First-principles data

HISS run on 4H-carborundum, H_i–B_C center, on the quasi-cubic site of C, net spin 1 μB at charge -1 and 0 μB at charge -2 (remark: one charge is never the lowest (negative U); the pair isn't bound at some charges; other motions may carry the capture; the carrier moves to other atoms on the way, and a lower barrier may exist; one vibration describes it poorly; from an extrapolated curve; such barriers missed their lab check, and real ones can be far lower) finished: Marcus capture barrier (hole capture at charge -2) = 0.18 eV
r2SCAN+rVV10 run on hydroxylated monoclinic HfO2(-111), with 2.3 terminal OH, 2.3 bridging OH and 2.3 H2O per nm², reaction O-H* + Ti(OiPr)4 → O-Ti(OiPr)3* + iPrOH (first ligand exchange), 1.31 nm² cell finished: length of the new Ti-O bond in the product = 2.05 Å
G0W0@ωB97X-D3(BJ)//ωB97X-D3(BJ) run on gaseous WCl5(NCO), name: pentachloro(isocyanato)tungsten (remark: not checked against measurements) finished: binding energy of occupied level 1 (counted from the highest, with levels of like energy grouped) = 11.1 eV, binding energy of occupied level 2 (counted from the highest, with levels of like energy grouped) = 11.1 eV, binding energy of occupied level 3 (counted from the highest, with levels of like energy grouped) = 11.7 eV, binding energy of occupied level 4 (counted from the highest, with levels of like energy grouped) = 11.9 eV, binding energy of occupied level 5 (counted from the highest, with levels of like energy grouped) = 12.0 eV, binding energy of occupied level 6 (counted from the highest, with levels of like energy grouped) = 13.4 eV
DFT (r2SCAN) run on amorphous In-Ga oxide (In:Ga = 3:1), O atom (bonded to 3 In and 1 Ga at 1.90 to 2.34 Å), defect-free, quenched sample 8 (remark: such values missed their lab check; a learned potential made the glass) finished: quadrupole coupling C_Q of ¹⁷O = -2.70 MHz, field-gradient asymmetry η = 0.35